{"compound": "BaTa2O3(AsO4)2", "space_group": "R-3c", "system": "species: O2", "method": "r2SCAN", "energy cost of O₂ loss [eV per molecule]": 3.37, "first-step weight loss due to O₂ release [%]": 3.9}
{"compound": "Fe2TiSi", "space_group": "Fm-3m", "method": "r2SCAN", "shear modulus of elasticity [GPa]": 171, "Young's modulus E [GPa]": 419}
{"compound": "orthorhombic CaPtGe (101) surface", "space_group": "Pnma", "method": "r2SCAN", "surface energy σ [J m-2]": 0.8}
{"compound": "tetragonal K₂MgCl₄", "space_group": "I4/mmm", "method": "r2SCAN+rVV10", "cell volume per atom [A^3/atom]": 27}
{"compound": "TiRu (B₂) structure at a richness in ruthenium of 1", "method": "VASP (PBEsol)", "average E_surf [J m-2]": 2.92, "facet-to-facet variation in work function [meV]": 393, "average surface stress [N/m]": 2.63}
{"compound": "monoclinic Li₃MgTcO₆", "space_group": "C2", "method": "r2SCAN+rVV10", "magnetization M [μB per atom]": 0.0}
{"compound": "rhombohedral BaTiO₃", "space_group": "R3m", "method": "r2SCAN+rVV10", "static permittivity ε_s in the screened Coulomb potential of a point charge": 46.6}
{"compound": "NaAu2TaS4", "space_group": "I-42m", "method": "r2SCAN+rVV10", "density [g cm⁻³]": 7.00, "energy of cohesion [eV atom⁻¹]": 4.35}